Simulation summary

•Si≡(Ge,O,Si) dangling bond near the interface of the HfO2/SiO2/Si0.75Ge0.25(001) stack with the Si0.75Ge0.25 strained to Si, 0.6 Å into the Si0.75Ge0.25 from interface 1, the upper (001) face of Si0.75Ge0.25 against SiO2, total charge +1, reaction: Si-H → H in one of that atom's back bonds by HISS (remark: one path at one site in one model; the same calculation in HSE06 missed its lab check) -> energy of the transition state relative to the neutral passivated site alone and a hole at the valence edge of Si0.75Ge0.25 2.10 eV